Simulation summary

- surface-hydroxylated m-ZrO2(-111) (4.5 OH_br/nm²), C atom (in C9H24HfN3; bonded to 2 H, N and C; one of 3 alike) of the adsorbed product of the step O-H* + Hf(NEtMe)4 → O-Hf(NEtMe)3* + HNEtMe, coverage 0.75 per nm²: HSE06 ΔSCF on r2SCAN+rVV10 geometries (remark: its lab check passed, but had no case like this; the product may have lower forms) C 1s XPS peak position on a binding-energy scale zeroed at the adsorbate-free surface's vacuum level and calibrated with one measured line 290.19 eV
- SiO2(101) (α-cristobalite, single SiOH: 4.9 nm⁻²), C atom (in C3H9O3Si; bonded to 2 H, O and Si) of the adsorbed product of the step O-SiMe3* + O3 → O-SiMe2(CH2-OOOH)* (earlier: SiMe3(NMe2) binds at O-H and loses NMe2 as HNMe2), coverage 0.61 per nm²: r2SCAN ΔSCF on r2SCAN+rVV10 geometries (remark: its lab check passed, but had no case like this; the product may have lower forms) C 1s XPS peak position on a binding-energy scale zeroed at the adsorbate-free surface's vacuum level and calibrated with one measured line 291.35 eV
- clean monoclinic HfO2(-111) surface, C atom (in C2H6N; bonded to 3 H and N; C-N 1.45 Å) of reacted SiMe2(NMe2)2 (split into C4H12NSi (on Hf and O) and C2H6N (on Hf)), coverage 0.76 per nm²: PBEsol ΔSCF on r2SCAN+rVV10 geometries (remark: its lab check passed, but had no case like this; other products may be lower) C 1s XPS peak position on a binding-energy scale zeroed at the adsorbate-free surface's vacuum level and calibrated with one measured line 290.40 eV
- Ru(0001) surface with a 1/4 ML p(2×2) oxygen adlayer in hcp hollow sites, C atom (bonded to 3 H and In; one of 3 alike) of intact adsorbed InMe3, coverage 0.99 per nm²: RPBE ΔSCF on r2SCAN+rVV10 geometries (remark: its lab check passed, but had no case like this; at best metastable, as a reacted form is lower) BE(C 1s) relative to the Fermi edge with single-line experimental calibration 282.61 eV
- Mo(110)-(2×1) with 0.5 ML of O in threefold hollow sites, C atom (bonded to H, 2 C and Ru; one of 6 alike) of intact adsorbed (benzene)(1,3-cyclohexadiene)ruthenium, coverage 0.89 per nm²: RPBE ΔSCF on r2SCAN+rVV10 geometries (remark: its lab check passed, but had no case like this; partly dissociated, with a bond stretched by over 18%; at best metastable, as a reacted form is lower) BE(C 1s) relative to the Fermi edge with single-line experimental calibration 284.28 eV
- (111)-oriented CoSi2 with a bare surface ending in the atomic planes Si, Co, Si, C atom (in C4H10AlO; bonded to 3 H and C; one of 2 alike) of reacted AlMe2(OiPr) (split into C4H10AlO (on Co and Si) and CH3 (on Si)), coverage 0.91 per nm²: RPBE ΔSCF on r2SCAN+rVV10 geometries (remark: its lab check passed, but had no case like this; other products may be lower; the hole is probably overscreened in this small cell) BE(C 1s) relative to the Fermi edge with single-line experimental calibration 285.25 eV
- clean (110) surface of RuAl, C atom (bonded to 2 H and 2 C; C-C 1.48 to 1.52 Å) of intact adsorbed Ru(EtCp)2, coverage 1.00 per nm²: PBEsol ΔSCF on r2SCAN+rVV10 geometries (remark: its lab check passed, but had no case like this; partly dissociated, with a bond stretched by over 18%; at best metastable, as a reacted form is lower) BE(C 1s) relative to the Fermi edge with single-line experimental calibration 285.14 eV
- In2O3(111) (bixbyite, hydroxylated, bridging OH: 3.4 nm⁻²), C atom (in C6H6N; bonded to H and 2 C; one of 5 alike) of the adsorbed product of the step OH* + aniline → NHPh* + H2O, coverage 0.56 per nm²: r2SCAN ΔSCF on r2SCAN+rVV10 geometries (remark: the product may have lower forms) C 1s XPS peak position on a binding-energy scale zeroed at the adsorbate-free surface's vacuum level and calibrated with one measured line 288.54 eV
- pristine surface of amorphous InGaZnO4, C atom (bonded to O and Co, and to O of the surface) of intact adsorbed CoCp(CO)2, coverage 0.86 per nm²: PBEsol ΔSCF on r2SCAN+rVV10 geometries (remark: its lab check passed, but had no case like this; one small patch, and a learned potential made the glass; a bond of the surface opens; less sure, as electrons probably drifted into a level that the hole pulls down) C 1s XPS peak position on a binding-energy scale zeroed at the adsorbate-free surface's vacuum level and calibrated with one measured line 293.20 eV
- bare (100)-oriented silicon surface with asymmetric dimers in a primitive (2×2) pattern, C atom (in C9H17HfN2; bonded to H, 2 C and Hf; one of 5 alike) of the adsorbed product of the step HfCp(NMe2)3 → Hf(C5H5)(NMe2)2* + NMe2*, coverage 0.85 per nm²: HSE06 ΔSCF on r2SCAN+rVV10 geometries (remark: its lab check passed, but had no case like this; the product may have lower forms) C 1s XPS peak position on a binding-energy scale zeroed at the adsorbate-free surface's vacuum level and calibrated with one measured line 290.22 eV
- β-Si3N4 (0001) facet functionalized with NH2 at 6.0/nm² and NH at 6.0/nm², C atom (in C4H10Ga; bonded to 2 H, C and Ga; one of 2 alike) of the adsorbed product of the step N-H* + GaEt3 → N-GaEt2* + C2H6, coverage 0.67 per nm²: HSE06 ΔSCF on r2SCAN+rVV10 geometries (remark: its lab check passed, but had no case like this; the product may have lower forms) C 1s XPS peak position on a binding-energy scale zeroed at the adsorbate-free surface's vacuum level and calibrated with one measured line 287.27 eV
- clean (110) surface of InP, C atom (bonded to 3 H and C) of intact adsorbed EtSH, coverage 0.68 per nm²: PBEsol ΔSCF on r2SCAN+rVV10 geometries (remark: its lab check passed, but had no case like this) C 1s XPS peak position on a binding-energy scale zeroed at the adsorbate-free surface's vacuum level and calibrated with one measured line 290.23 eV
- ZnO(0001) (wurtzite, hydroxylated, 5.6 bridging OH/nm²), C atom (in C2H5O; bonded to 3 H and C) of reacted EtOH (split into C2H5O (on Zn) and H (on O)), coverage 0.92 per nm²: HSE06 ΔSCF on r2SCAN+rVV10 geometries (remark: the slab has an unscreened polarization field; the slab's own field lowers the top's lines by roughly 0.2 eV against the substrate's; other products may be lower) C 1s XPS peak position on a binding-energy scale zeroed at the adsorbate-free surface's vacuum level and calibrated with one measured line 288.29 eV
- clean Co(0001), C atom (in C5MoO5; bonded to O and Mo; one of 2 alike) of reacted Mo(CO)6 (split into C5MoO5 (on Co) and CO (on Co)), coverage 1.19 per nm²: RPBE ΔSCF on r2SCAN+rVV10 geometries (remark: its lab check passed, but had no case like this; other products may be lower) BE(C 1s) relative to the Fermi edge with single-line experimental calibration 285.59 eV
- bare W(110), C atom (in C6H6N; bonded to H and 2 C, and to W of the surface; C-C 1.43 to 1.46 Å, C-surface W 2.49 Å) of the adsorbed product of the step aniline → NHPh* + H* (aniline dissociates at a bond to H), coverage 0.88 per nm²: PBEsol ΔSCF on r2SCAN+rVV10 geometries (remark: its lab check passed, but had no case like this; the product may have lower forms) BE(C 1s) relative to the Fermi edge with single-line experimental calibration 284.60 eV
- bare Ir(111), C atom (bonded to H and 2 C; one of 4 alike) of intact adsorbed MgCp2, coverage 0.98 per nm²: RPBE ΔSCF on r2SCAN+rVV10 geometries (remark: its lab check passed, but had no case like this; partly dissociated, with a bond stretched by over 18%) BE(C 1s) relative to the Fermi edge with single-line experimental calibration 283.81 eV
- bare TiN(100), C atom (bonded to 2 C and N) of intact adsorbed aniline, coverage 0.86 per nm²: PBEsol ΔSCF on r2SCAN+rVV10 geometries (remark: its lab check passed, but had no case like this) BE(C 1s) relative to the Fermi edge with single-line experimental calibration 286.17 eV
- bare NiSi (010) substrate (Pnma axes, b < a, c), C atom (bonded to H and 2 C, and to Ni of the surface; one of 2 alike) of intact adsorbed pyridine, coverage 0.89 per nm²: PBEsol ΔSCF on r2SCAN+rVV10 geometries (remark: its lab check passed, but had no case like this; the thin slab distorts; the surface is metastable, as it has a lower form) BE(C 1s) relative to the Fermi edge with single-line experimental calibration 284.61 eV
- clean Rh(111), C atom (in CO; bonded to O, and to 3 Rh of the surface) of reacted Co(CO)3(NO) (split into C2CoNO3 (on Rh) and CO (on Rh)), coverage 1.01 per nm²: RPBE ΔSCF on r2SCAN+rVV10 geometries (remark: its lab check passed, but had no case like this; other products may be lower) BE(C 1s) relative to the Fermi edge with single-line experimental calibration 285.21 eV
- distorted cubic TaN(100) without adsorbates, C atom (bonded to 2 O and C, and to N of the surface) of intact adsorbed acetic acid, coverage 0.65 per nm²: RPBE ΔSCF on r2SCAN+rVV10 geometries (remark: its lab check passed, but had no case like this; the thin slab distorts; the surface is metastable, as it has a lower form; the slab is probably too thin, so it may be 0.4 eV off; at best metastable, as a reacted form is lower) BE(C 1s) relative to the Fermi edge with single-line experimental calibration 288.74 eV
- gaseous diisopropylamine (HNiPr2), C atom (bonded to 3 H and C; one of 4 alike), isolated molecule: HSE06 ΔSCF on r2SCAN+rVV10 geometries C 1s XPS binding energy on the vacuum scale with single-line experimental calibration 290.34 eV, C 1s chemical shift referenced to the carbon atom bonded to 4 H in the free CH4 molecule -0.50 eV
- clean Cu(111), C atom (in C4H13AlN; bonded to 3 H and C) of reacted AlH3(NEtMe2) (split into C4H13AlN (on Cu) and H (on Cu)), coverage 1.14 per nm²: r2SCAN ΔSCF on r2SCAN+rVV10 geometries (remark: its lab check passed, but had no case like this; other products may be lower; the hole is probably overscreened in this small cell) BE(C 1s) relative to the Fermi edge with single-line experimental calibration 285.44 eV
- clean Al(111), C atom (in C6H18HfN3; bonded to 3 H and N; one of 6 alike) of the adsorbed product of the step Hf(NMe2)4 → Hf(NMe2)3* + NMe2*, coverage 0.91 per nm²: PBEsol ΔSCF on r2SCAN+rVV10 geometries (remark: its lab check passed, but had no case like this; the product may have lower forms; the hole is probably overscreened in this small cell; a charge-transfer final state, so the main line may lie higher) BE(C 1s) relative to the Fermi edge with single-line experimental calibration 286.20 eV
- gaseous tris(dimethylamido)(methyl)tin (SnMe(NMe2)3), C atom (bonded to 3 H and Sn), isolated molecule: PBEsol ΔSCF on r2SCAN+rVV10 geometries C 1s XPS binding energy on the vacuum scale with single-line experimental calibration 289.99 eV, C 1s chemical shift referenced to the carbon atom bonded to 4 H in the free CH4 molecule -0.85 eV
- gaseous trifluoroacetylacetone (enol) (Htfac), C atom (bonded to O and 2 C; C-O 1.24 Å, C-C 1.41 to 1.54 Å), isolated molecule: r2SCAN ΔSCF on r2SCAN+rVV10 geometries C 1s XPS binding energy on the vacuum scale with single-line experimental calibration 293.65 eV, C 1s chemical shift referenced to the carbon atom bonded to 4 H in the free CH4 molecule 2.81 eV, C 1s initial-state shift vs. C bound to 4 H in CH4(g) 3.85 eV, final-state component ΔE_final of the C 1s shift from C bonded to 4 H in CH4 gas -1.04 eV
- bare α-Al2O3(0001), C atom (bonded to H and 2 C, and to Al of the surface) of intact adsorbed benzene, coverage 0.73 per nm²: HSE06 ΔSCF on r2SCAN+rVV10 geometries C 1s XPS peak position on a binding-energy scale zeroed at the adsorbate-free surface's vacuum level and calibrated with one measured line 290.62 eV